gaseous YCl2(SMe)⁺, doublet, cation of: dichloro(methanethiolato)yttrium by ωB97X-D3(BJ) → Hirshfeld charge q(Y) 1.00 e, Hirshfeld atomic charge of each Cl -0.20 e, Hirshfeld charge on the methanethiolato ligand 0.40 e, Hirshfeld spin density on Y 0.03, Hirshfeld spin population on each Cl atom 0.01, Hirshfeld spin population on the methanethiolato ligand 0.95
gaseous Y(MeCp)3⁺, doublet, cation of: tris(methylcyclopentadienyl)yttrium by ωB97X-D3(BJ) → Hirshfeld charge q(Y) 0.53 e, least positive Hirshfeld charge on one methylcyclopentadienyl ligand 0.04 e, most positive Hirshfeld charge on one methylcyclopentadienyl ligand 0.35 e, Hirshfeld spin density on Y -0.02, lowest Hirshfeld spin population on one methylcyclopentadienyl ligand 0.15, highest Hirshfeld spin population on one methylcyclopentadienyl ligand 0.68